{"compound": "Ta3TiMg3N8", "space_group": "R-3m, no. 166", "method": "r2SCAN", "mean Bader charge (Mg) [e]": 1.73, "mean Bader charge (Ti) [e]": 2.04, "mean Bader charge (Ta) [e]": 2.50, "mean Bader charge (N) [e]": -1.84}
{"compound": "W2Si", "space_group": "I4/mcm, no. 140", "method": "r2SCAN", "unscreened plasma energy of free electrons [eV]": 5.59, "least unscreened plasma energy over polarisations [eV]": 4.84, "lowest plasmon [eV]": 23.83, "sunlight absorbed by an opaque piece [%]": 41, "daylight through a 10 nm film [%]": 20, "width of hyperbolic range [eV]": 0.00}
{"compound": "C10H5N3O2", "space_group": "Pna2_1, no. 33", "method": "r²SCAN+rVV10", "electrons per atom (filled shells, C 2p)": 2.7, "band centre from the valence band top (filled shells, C 2p) [eV]": -4.49, "electrons per atom (filled shells, H 1s)": 0.7, "band centre from the valence band top (filled shells, H 1s) [eV]": -5.34, "electrons per atom (filled shells, O 2p)": 4.4, "band centre from the valence band top (filled shells, O 2p) [eV]": -2.99}
{"compound": "NpBa2Rb3S6", "space_group": "C2/m, no. 12", "method": "r²SCAN+rVV10", "hole mass (at 2° from a) [m_e]": 3.0, "hole mass (at 2° from the normal to the ab plane) [m_e]": 12}